DFT results

## Ba1 Bi1 Lu1 O6 Sr1 (P21)
r2SCAN results
self-trapping energy EST of a hole: 0.369 eV
self-trapped hole level depth: 1.30 eV

## Ca1 O4 Sc2 (Cmcm), spin-restricted
r2SCAN results
formation enthalpy: -3.68 eV/atom

## CaBiO3 (P21/c)
HSE06 results
calculated lowest direct bandgap: 2.47 eV
crystal density: 6.90 g/cm^3
decomposition energy (negative if stable): 30 meV per atom

## TlInTe (P3m1)
r²SCAN+rVV10 results
shear modulus μ: 12 GPa
Young modulus: 32 GPa

## RbYMnTe3 (Cmcm)
r²SCAN+rVV10 results
elongation of the equilibrium crystal shape: 1.074
Wulff shape flatness: 1.66
relative area of the most exposed facet family in the Wulff construction: 35 %
weighted surface energy of the Wulff shape: 0.42 J m-2
energy of formation of a 5 nm nanocrystal: -1.188 eV/atom
Wulff crystal sphericity: 0.87

## tetragonal Mo5Si3 (I4/mcm), (301) face
PBEsol results
surface energy σ: 2.82 J m-2

## ordered Mg1.5Cd0.5Au3 (P21/m), (31-1) face
r2SCAN results
surface energy σ: 0.90 J m-2

## Ag2 Pb1 Te3 (Imm2), elements: Ag and Pb
r²SCAN+rVV10 results
minimum Ag/Pb site-exchange energy: 0.53 eV